Task: estimate the CCSD(T)//ωB97X-D3(BJ) result for the gas-phase dissociative ionization e⁻ + SiI(OMe) → Si(OMe)⁺ + I + 2 e⁻ (remark: not checked against measurements).
Answer: thermochemical threshold energy at 0 K 9.29 eV